DFT results

HSE06 on r2SCAN geometries predicts that a Ga atom (neighbours O at 1.80, 1.83, 1.88 and 1.89 Å; nearest metal Ga at 3.07 Å; 4.41 Å from the defect) at an O vacancy with one H 2.3 Å away (charge 0; as H on metal; the missing O was bonded to 3 Ga; the metals nearest to the vacant site are Ga at 1.6 Å, Ga at 1.7 Å, Ga at 1.9 Å, Zn at 3.2 Å and Ga at 3.3 Å) in amorphous gallium-zinc oxide (5:1 Ga:Zn) (remark: not checked against measurements; a learned potential made the glass; this method's Ga and In couplings were 30 to 70% too small in two measured radicals; the isotropic part lacks core polarization; this form is never the stable one in HSE06) has an isotropic ⁶⁹Ga hyperfine coupling of 185 MHz, a principal ⁶⁹Ga hyperfine value (smallest in size) of 177 MHz, a principal ⁶⁹Ga hyperfine value (middle in size) of 177 MHz and a principal ⁶⁹Ga hyperfine value (largest in size) of 201 MHz.